DFT results

Q: What does harmonic transition-state theory on optB88-vdW//rev-vdW-DF2 give for the reaction AlH2(Me-amd)* → AlH(Me-amd)* + H* on Ru(0001) (Me-amd: N,N'-dimethylacetamidinate) (remark: the same calculation in rev-vdW-DF2 missed its lab check on barriers)?
A: The log10 kf(200 °C) in s⁻¹ is 13.0, the log10 kf(300 °C) in s⁻¹ is 13.0, the log10 kf(400 °C) in s⁻¹ is 13.1, the log₁₀(k_−1/s⁻¹), reverse step, per site with θ = 1 for each reacting adsorbate, T = 300 °C is 12.6 and the log10 of the reactive sticking probability at 300 °C is 0.0.

Q: What does harmonic transition-state theory on optB88-vdW//rev-vdW-DF2 give for the formation of cyclo[CCHCHCHCHCH]* and H* from C₆H₆* on the (0001) surface of Co (remark: the same calculation in rev-vdW-DF2 missed its lab check on barriers)?
A: The log10 kf(200 °C) in s⁻¹ is 3.2, the log10 kf(300 °C) in s⁻¹ is 4.9, the log10 kf(400 °C) in s⁻¹ is 6.2, the log₁₀(k_−1/s⁻¹), reverse step, per site with θ = 1 for each reacting adsorbate, T = 300 °C is 9.6 and the log10 of the reactive sticking probability at 300 °C is 0.0.

Task: estimate the harmonic transition-state theory on RPBE//rev-vdW-DF2 result for the IrH(PF₃)* fragmentation step giving IrH* + PF₃* on an Ir(111) slab (remark: an earlier saddle may be higher).
Answer: log10 kf(200 °C) in s⁻¹ 1.8, log10 kf(300 °C) in s⁻¹ 3.6, log10 kf(400 °C) in s⁻¹ 4.9 and log₁₀(k_−1/s⁻¹), reverse step, per site with θ = 1 for each reacting adsorbate, T = 300 °C 5.9

Task: estimate the harmonic transition-state theory on RPBE//rev-vdW-DF2 result for the surface dissociation step H₂(ad) → 2 H(ad) on molybdenum(110) with a pre-existing hydrogen coverage of 8.0 atoms per nm² (surface cell area 1.12 nm²) (remark: it may split as it lands).
Answer: log10 kf(200 °C) in s⁻¹ 13.0, log10 kf(300 °C) in s⁻¹ 13.1 and log10 kf(400 °C) in s⁻¹ 13.1

Q: What does harmonic transition-state theory on RPBE//rev-vdW-DF2 give for the reaction Rh(CH3)(PF3)2* → Rh(PF3)2* + CH3* on Rh(211)?
A: The log10 kf(200 °C) in s⁻¹ is 11.9, the log10 kf(300 °C) in s⁻¹ is 12.1, the log10 kf(400 °C) in s⁻¹ is 12.3 and the log₁₀(k_−1/s⁻¹), reverse step, per site with θ = 1 for each reacting adsorbate, T = 300 °C is 3.0.

Q: What does harmonic transition-state theory on optB88-vdW//rev-vdW-DF2 give for the reaction Al(EtCp)(CH3)2* → Al(CH3)2* + (EtCp)* on Al/Co-terminated CoAl(110) (remark: the same calculation in rev-vdW-DF2 missed its lab check on barriers; only an estimate, as no saddle converged)?
A: The log10 kf(200 °C) in s⁻¹ is 11.5, the log10 kf(300 °C) in s⁻¹ is 11.9, the log10 kf(400 °C) in s⁻¹ is 12.3, the log₁₀(k_−1/s⁻¹), reverse step, per site with θ = 1 for each reacting adsorbate, T = 300 °C is 7.6 and the log10 of the reactive sticking probability at 300 °C is 0.0.